{"compound": "exit-channel complex of the protolysis SiH3N(CH3)2(g) + CH3C(O)OH(g) → SiH3OC(CH3)(O)(g) + HN(CH3)2(g)", "system": "in the singlet electronic state", "method": "PW6B95-D3(BJ)//ωB97X-D3(BJ)", "remark": "not checked against measurements", "H_rel (298 K, separated reactants as zero) [kJ mol⁻¹]": -70.7}